DFT results

Crystal & Symmetry & Theory & Remark & E_form [eV/atom] \\
\hline
Mn2IrSn & F-43m & PET-OMat-S (machine-learned potential) & not the ground state & -0.05 \\
Li2HgSiS3Se & Cm, #8 & DFT (PBEsol) & - & -0.84 \\
KSr2Nb3O10 & P4/mmm, #123 & SevenNet-l3i5 (machine-learned potential) & - & -2.71 \\
Pd2RhAl & P4/mmm & PET-OMat-S (machine-learned potential) & - & -0.51 \\
CaCuGe & P6_3/mmc, #194 & r2SCAN meta-GGA & doubtful: it relaxed to a cell whose proportions differ from the given one's by over 8% & -0.49 \\
Rh2CuAl9 & P-3m1 & HSE06 hybrid DFT & - & -0.39 \\
W5Mo4 & C2/m, #12 & MACE-MPA-0 (machine-learned potential) & - & 0.00 \\
Al4PAsSb2 & P-4m2, #115 & DFT (PBEsol) & - & -0.26 \\
CaZrZnGa & F-43m, #216 & TPSS & - & -0.21 \\
La2GaCu3O6 & C2/m, #12 & DFT (PBEsol) & doubtful: it relaxed to a cell whose proportions differ from the given one's by over 8% & -1.95 \\
YNi2Ga2C & P4/mmm & r²SCAN+rVV10 & doubtful: it includes the strain energy of another functional's geometry & -0.36 \\
Ti6TaAlC4 & P-6m2 & HSE06 hybrid DFT & - & -0.82 \\
MgZr3C & Pm-3m, #221 & r²SCAN+SOC & doubtful: it includes the strain energy of another functional's geometry & -0.44 \\
Ba3Hf2TiO9 & P-3m1, #164 & r²SCAN+rVV10 & - & -3.65 \\
RbNaAg2Te2 & P-3m1 & WC & - & -0.56 \\
Ba2Cd3Ag & R-3m, #166 & rev-vdW-DF2 & - & -0.28 \\